CdZn2Te3 in P3m1, trigonal, indium dopant on a zinc site (In_{Zn}) (site 1 of 2), 1 out of 8
functional: DFT (r2SCAN)
substitution energy E_sub: 1.11 eV

ordered Si0.125Ge0.875 in P-43m, cubic
functional: DFT (PBEsol)
ρ: 4.976 g/cc
unit-cell edge length a: 5.636 angstrom
mean nearest-neighbour (NN) distance of silicon for a coordination number of 4: 2.412 angstrom
mean nearest-neighbour (NN) distance of germanium for a coordination number of 4: 2.445 angstrom